Calculated properties

r2SCAN+rVV10 run on YNiIn2 (space group Cmcm, orthorhombic) finished: ratio of the second-greatest to the greatest of the three principal plasma energies = 0.82, share of sunlight that a flat surface absorbs = 45 %, transmittance of daylight through a film 200 nm thick = 0.00 %, plasmonic quality −ε1/ε2 at 555 nm = 0.04, reflectance at 555 nm = 52 %, contrast of the reflectance between polarisations at 555 nm = 15 points